First-principles data

[HSE06+D3(BJ)] 1T-zirconium(IV) telluride (remark: without LO-TO splitting): highest Γ-point phonon frequency = 242 cm-1